Computed values

At the DFT (PBEsol) level, interstitial gold in zinc-blende InP (q = +1) shows a distance from Au to P (the 3 nearest P) of 2.50 Å, a distance from Au to In (the 3 nearest In) of 2.77 Å and a distance from Au to P (the 4th nearest P) of 3.39 Å.